Computed values

Task: estimate the GGA-PBEsol result for MgZr$_{3}$ (space group I4/mmm) (+1.5% biaxial strain in the (001) plane).
Answer: cell volume per atom 22.0 A^3/atom

Task: estimate the MS0 result for BSiPN$_{4}$ (space group R3).
Answer: cell volume per atom 11.7 A^3/atom